compound, space group, method, result
In2SbP, I-42d, HSE06, calculated VBM–CBM gap 0.76 eV
Co-In compound CoIn3, P4_2/mnm, r2SCAN, r²SCAN adhesion energy per unit area on zinc (0001) 1.28 J m⁻²; wetting ratio Wad/2γ with Zn(0001) (r²SCAN) 1.638